Within r2SCAN, Ti2Cu3Al (P6_3/mmc, hexagonal) is found to have a mean net atomic charge of Ti from Bader analysis of 1.16 e, a mean net atomic charge of Cu from Bader analysis of -1.11 e and a mean net atomic charge of Al from Bader analysis of 1.00 e.
AgC2N3 (Pnma, orthorhombic) was studied in r2SCAN+rVV10, where its density equals 3.51 g/cm3.
Zr6As2S (C2/m, monoclinic) was studied in r2SCAN, where its interband imaginary permittivity ε″ at 0.5 eV equals 58, its interband imaginary permittivity ε″ at 0.75 eV equals 42, its interband imaginary permittivity ε″ at 1 eV equals 36, its interband imaginary permittivity ε″ at 1.25 eV equals 28, its interband imaginary permittivity ε″ at 1.5 eV equals 25 and its interband imaginary permittivity ε″ at 2 eV equals 20.
Within r2SCAN, Ga2Al2Sn (I4/mmm) is found to have a total DOS at the Fermi energy calculated with SOC of 0.31 per eV per atom.
MgZr4Zn5 (P4/mmm, tetragonal) was studied in r2SCAN, where its atomic volume equals 18 A^3/atom.
Within r2SCAN, La3RhAu (Cmcm, orthorhombic) is found to have a mean net atomic charge of La from Bader analysis of 1.21 e, a mean net atomic charge of Rh from Bader analysis of -1.83 e and a mean net atomic charge of Au from Bader analysis of -1.79 e.
HfZrFeSi2 (C2/m) was studied in r2SCAN, where its C11 equals 276 GPa, its C12 equals 123 GPa, its C13 equals 42.8 GPa, its C22 equals 253 GPa, its C23 equals 93.9 GPa and its C33 equals 293 GPa.
Within r2SCAN+rVV10, RbLiCaI4 (P21/m) is found to have a minimum lithium–iodine bond distance d_min of 2.64 Å, a minimum calcium–iodine bond distance d_min of 3.08 Å and a minimum rubidium–iodine bond distance d_min of 3.48 Å.
Within r2SCAN, ZrCo6Ga6 (Immm, orthorhombic) is found to have a mean net atomic charge of Zr from Bader analysis of 1.58 e, a mean net atomic charge of Co from Bader analysis of -0.22 e and a mean net atomic charge of Ga from Bader analysis of -0.04 e.
Ra2YV3O8 (Cmmm, orthorhombic) was studied in HSE06, where its calculated E_g^dir equals 1.18 eV and its calculated E_g (with SOC) equals 1.18 eV.
Mg2ZnCrN4 (I-42m, tetragonal) was studied in r2SCAN shifted to the HSE06 gap, where its ordinary index n_o at 589 nm (E ⊥ c) equals 2.92 and its refractive index for 589 nm light polarised parallel to the c-axis equals 2.61.
Within r2SCAN+U, Rb3Ag2CrF9 (P-3m1, trigonal) is found to have a number of 4p electrons per rubidium atom in filled states of 6.0, an occupied Rb 4p band centre relative to E_F of -9.68 eV, a number of 4d electrons per silver atom in filled states of 9.6, an occupied Ag 4d band centre relative to E_F of -2.35 eV, a number of 3d electrons per chromium atom in filled states of 3.9 and an occupied Cr 3d band centre relative to E_F of -2.81 eV.
ScRu3Ga2 (Cmmm, orthorhombic) was studied in r2SCAN, where its net magnetization equals 0.1 μB per atom.
Within r2SCAN, Ag3VO4 (I-42m) is found to have an electric field gradient (EFG) V_zz at vanadium nuclei of 0.196 ×10²¹ V/m², an asymmetry parameter η of the V EFG tensor of 0.00, an abs(C_Q) for V of 0.246 MHz, a highest zero-field quadrupole resonance frequency of the V nuclei of 0.053 MHz, an electric field gradient (EFG) V_zz at oxygen nuclei of 1.20 ×10²¹ V/m² and an asymmetry parameter η of the O EFG tensor of 0.03.
AgTiTe3 (P21/m) was studied in r2SCAN+rVV10, where its spectral extent of optical hyperbolicity equals 0.00 eV and its interband ε_2 averaged over 800–2500 nm equals 22.
Ti2VPt (P4_2/mmc, tetragonal) was studied in r2SCAN, where its ⟨V_Bader⟩(Ti) equals 11.1 Å^3, its ⟨V_Bader⟩(V) equals 12.4 Å^3 and its ⟨V_Bader⟩(Pt) equals 25.7 Å^3.
Within r2SCAN, Sr2AgGaN (P2_1/m, monoclinic) is found to have a number of 2p electrons per nitrogen atom in filled states of 4.6 and an occupied N 2p band centre relative to E_F of -2.70 eV.
Within r2SCAN+U, SrLaCuAlO5 (Pbcm, orthorhombic) is found to have a ⟨V_Bader⟩(Sr) of 16.6 Å^3, a ⟨V_Bader⟩(La) of 17.8 Å^3, a ⟨V_Bader⟩(Cu) of 9.8 Å^3, a ⟨V_Bader⟩(Al) of 3.5 Å^3 and a ⟨V_Bader⟩(O) of 14.4 Å^3.
Ce3Ga (Pm-3m) was studied in r2SCAN, where its real part of the dielectric function at 633 nm equals -9.0 and its imaginary permittivity ε″ at 633 nm equals 30.
Lu2MoO6 (I4_1/acd, tetragonal) was studied in r2SCAN shifted to the HSE06 gap, where its long-wavelength index of refraction equals 2.18, its high-frequency dielectric constant ε_∞ equals 4.74, its refractive index at 589 nm equals 2.24, its birefringence in the long-wavelength limit equals 0.092, its Δn(589 nm) equals 0.104 and its V-number equals 24.
ScHf2ZrP4 (P2/m, monoclinic) was studied in r2SCAN (remark: metallic, and in good metals electrons carry most of the heat), where its bulk/shear modulus ratio equals 1.64, its longitudinal sound velocity v_L equals 5.91 km/s, its S-wave velocity V_S equals 3.43 km/s, its Debye-averaged speed of sound equals 3.81 km/s, its T_D equals 431 K and its amorphous limit of the lattice thermal conductivity equals 1.0 W/m-K.
Sr2ScVO6 (Fm-3m, cubic) was studied in r2SCAN, where its highest zero-field quadrupole resonance frequency of the O nuclei equals 0.305 MHz.
Within r2SCAN+rVV10 shifted to the HSE06 gap, Rb2Ge2S5 (C2/c, monoclinic) is found to have a n at 589 nm along the indicatrix axis 28° from the crystallographic c axis of 2.13, a real part of the refractive index for E ∥ b at 589 nm of 2.14 and a real part of the refractive index at 589 nm with the electric field 45° off the a axis of 2.15.
Mg2CrTaO6 (P2_1/m, monoclinic) was studied in r2SCAN+U, where its convex hull distance ΔE_hull equals 101 meV per atom, its density equals 6.15 g/cm3 and its DFT+SOC formation energy equals -2.895 eV per atom.
BaPtGa6 (P4/mmm) was studied in r2SCAN, where its d_NN(Ga–Ga) equals 2.57 Å, its minimum platinum–gallium bond distance d_min equals 2.60 Å and its minimum barium–gallium bond distance d_min equals 3.41 Å.
NbFeGa (P-62m, hexagonal) was studied in r2SCAN, where its modulus of elasticity in shear equals 82.0 GPa, its Young's modulus E equals 207 GPa, its Poisson's ratio (μ) equals 0.26, its density equals 8.34 g/cm3, its bulk modulus (K) equals 146 GPa and its universal elastic anisotropy (A_U) equals 0.20.
Within r2SCAN+U, SrNiF4 (Cmcm, orthorhombic) is found to have a ⟨V_Bader⟩(Sr) of 17.8 Å^3, a ⟨V_Bader⟩(Ni) of 8.5 Å^3 and a ⟨V_Bader⟩(F) of 14.0 Å^3.
TlAsO2 (Cc, monoclinic) was studied in r2SCAN+rVV10, where its in-plane electron effective mass equals 0.54 m0, its electron effective mass m_n* (density of states) equals 0.90 m0, its effective density of states in the conduction band at room temperature equals 2.1e+19 per cm³, its gap to the next-higher conduction band equals 0.83 eV, its m_h equals 2.9 m0 and its in-plane effective mass of holes equals 3.0 m0.
Pd4Au3Zn2 (C2/m) was studied in r2SCAN, where its total DOS at the Fermi energy calculated with SOC equals 0.28 per eV per atom.
Sc3SiC (Pm-3m, cubic) was studied in r2SCAN, where its number of 3d electrons per scandium atom in filled states equals 1.8, its occupied Sc 3d band centre relative to E_F equals -2.60 eV, its number of 3p electrons per silicon atom in filled states equals 3.4, its occupied Si 3p band centre relative to E_F equals -2.71 eV, its number of 2p electrons per carbon atom in filled states equals 3.5 and its occupied C 2p band centre relative to E_F equals -3.06 eV.
Within r2SCAN+U+rVV10, ZnMnIn2Br6 (P1, triclinic) is found to have a ⟨V_Bader⟩(Zn) of 13.6 Å^3, a ⟨V_Bader⟩(Mn) of 14.8 Å^3, a ⟨V_Bader⟩(In) of 36.8 Å^3 and a ⟨V_Bader⟩(Br) of 37.5 Å^3.
Within r2SCAN shifted to the HSE06 gap, zinc-blende AlAs (F-43m) is found to have an α at 589 nm (direct transitions only) of 0.00 per μm and an ideal solar cell efficiency for a 0.5 μm thick absorber with direct absorption only of 3.6 %.